DFT results

Ru2TbP2 [I4/mmm]
functional: GGA-PBEsol
mean linear thermal expansion coefficient at 300 K (full QHA, PBEsol): 8.9 ppm/K
proportion of the expansion from γ > 0 modes offset by γ < 0 modes at 300 K in PBEsol: 0.0 %

Lu2CaPo4 [P2/m]
functional: r2SCAN+rVV10, averaged at 300 K
direction-averaged hole mass: 0.35 m0

nitrate of potash [P63mc]
functional: r2SCAN meta-GGA
E_f: -1.05 eV per atom
experiment: KNO3 (rhomb): formation enthalpy -494.5 kJ/mol (298 K)

Sn3Ir2Te3 [R-3], gap: own, wavelength: 589, thickness: 500
functional: r2SCAN+rVV10 with independent particles and r2SCAN+rVV10's gap, where absorption reaches 1 per μm
absorption onset (α = 1 μm⁻¹): 0.56 eV

ordered inverse spinel dizinc stannate [P4122]
functional: evGW0 from r2SCAN
minimum direct band gap (evGW0): 4.04 eV

Cu2CaNaO4 [Amm2]
functional: r2SCAN+rVV10
total magnetic moment per atom: 0.00 Bohr magnetons per atom

LiW2N4H3 [R3m]
functional: HSE06 hybrid DFT
computed Eg: 1.38 eV

ThCN [C2/m]
functional: r2SCAN+rVV10
remark: without LO-TO splitting
highest phonon wavenumber at q = 0 (without LO–TO splitting): 1891 cm⁻¹

AlLuF6 [P42/mcm]
functional: HSE06 hybrid DFT
computed Eg: 9.72 eV

Mg2BaSb2 [P-3m1], temperature: 600, carriers: holes, doping: 19
functional: derived from strained cells' stresses (r2SCAN+rVV10)
longitudinal elastic wave velocity vl: 4.2 km s⁻¹

BaB2C6 [Fmm2]
functional: r2SCAN meta-GGA
density: 3.17 g/cm³
E_hull (compound itself excluded from the hull): -15 meV atom⁻¹
crystal binding energy relative to isolated atoms: 6.93 eV per atom
DOS(EF): 0.03 per eV per atom

BaGa2Se4 [Cccm]
functional: r2SCAN+rVV10
total magnetic moment per atom: 0.00 Bohr magnetons per atom